DFT results

* clean copper (111) surface, (diethylamino)trimethylsilane adsorbed, 0.88 nm² cell: r²SCAN+rVV10 shortest distance from the molecule's H to the surface's Cu 2.17 Å, net Bader charge of the adsorbed molecule -0.03 e
* model native oxide of Cu: Cu2O(100), bridging OH coverage 5.6 per nm², bis(ethylcyclopentadienyl)ruthenium adsorbed on a full inhibitor layer of bis(dimethylamino)dimethylsilane (bound by SiMe2(NMe2)2 + H* → SiC4H12N* + C2H7N; 1.4 per nm²), less one molecule per cell,, 1.43 nm² cell: r²SCAN+rVV10 shortest distance from the molecule's H to the surface's Cu 2.45 Å, height of the precursor's Ru above the undisturbed layer's top heavy atom 0.1 Å, net Bader charge of the adsorbed molecule -0.01 e